Within r²SCAN+D3(BJ), Al5Ga3N7P (P3m1) is found to have an average DOS within approximately ±0.4 eV of the Fermi level of 0.056 states/eV per atom.

Within DFT-PBEsol, GeSc2S2Te2 (Pmm2) (under an applied pressure of 0.5 GPa) (remark: doubtful) is found to have an average DOS within approximately ±0.4 eV of the Fermi level of 0.132 states/eV per atom.

In2Co (Fddd) (under an applied pressure of 10 GPa) was studied in DFT-PBEsol, where its average DOS within approximately ±0.4 eV of the Fermi level equals 0.864 states/eV per atom.

Within rVV10, MnH2 (I4/mmm) (under an applied pressure of 15 GPa) (remark: not the ground state) is found to have an average DOS within approximately ±0.4 eV of the Fermi level of 0.861 states/eV per atom and a largest atomic spin magnetic moment of 0.000 Bohr magnetons.

Ga6Co5Fe (Immm) was studied in DFT (LDA), where its average DOS within approximately ±0.4 eV of the Fermi level equals 0.552 states/eV per atom.

TaNbAu8Ag2 (P4/mmm) (-0.75% uniaxial strain along [001]) was studied in DFT-PBEsol, where its average DOS within approximately ±0.4 eV of the Fermi level equals 0.468 states/eV per atom and its uniaxial stress (tension positive) equals -0.388 GPa.

Ni2Cu4SiGeO10 (Cm) ([001] axis strained by +2.25%, remaining dimensions unchanged) was studied in DFT-PBEsol (remark: doubtful: two programs disagree under PBEsol), where its average DOS within approximately ±0.4 eV of the Fermi level equals 0.355 states/eV per atom.

Within DFT-PBEsol, Pt3PdGe8 (Pm-3m) is found to have an average DOS within approximately ±0.4 eV of the Fermi level of 0.473 states/eV per atom.

VZr2Te4 (P-1) was studied in DFT-PBEsol, where its average DOS within approximately ±0.4 eV of the Fermi level equals 0.556 states/eV per atom and its largest atomic spin magnetic moment equals 1.952 Bohr magnetons.

Within DFT-r2SCAN, Sc2HfLa6 (C2/m) (ordering with C2/m symmetry, 67% of pairs unlike) is found to have an average DOS within approximately ±0.4 eV of the Fermi level of 1.242 states/eV per atom.

Within DFT (LDA), Mn8Te3Se5 (Cm) (remark: not the ground state) is found to have an average DOS within approximately ±0.4 eV of the Fermi level of 0.937 states/eV per atom, a spin polarization near EF of -6.95 % and a largest atomic spin magnetic moment of 3.042 Bohr magnetons.

Within vdW-DF2, PtTaSe4 (P-3m1) (ordering with P-3m1 symmetry, 50% of pairs unlike) (remark: doubtful: the cell's symmetry or starting geometry may have kept it from a lower structure) is found to have an average DOS within approximately ±0.4 eV of the Fermi level of 0.467 states/eV per atom.

Al3AgNiCo (P4mm) was studied in DFT (LDA), where its average DOS within approximately ±0.4 eV of the Fermi level equals 0.417 states/eV per atom, its spin polarization near EF equals 1.36 % and its largest atomic spin magnetic moment equals 0.380 Bohr magnetons.

AlIn5N3P3 (P3m1) was studied in DFT-HSE06, where its average DOS within approximately ±0.4 eV of the Fermi level equals 0.035 states/eV per atom.

Within DFT (LDA), TiTa2Si3C6 (P3m1) (+3% equibiaxial strain in (11-20)) (remark: doubtful: the average over energy may be far from the value at the Fermi level itself, and can even change the other way) is found to have an average DOS within approximately ±0.4 eV of the Fermi level of 0.326 states/eV per atom.

Within DFT-r2SCAN, Sn2CuAu7Ag (Cm) (under uniaxial strain of -1.5% in the [100] direction) is found to have an average DOS within approximately ±0.4 eV of the Fermi level of 0.302 states/eV per atom, an E(ε) − E(0) of 0.411 meV/atom and a uniaxial stress (tension positive) of -0.508 GPa.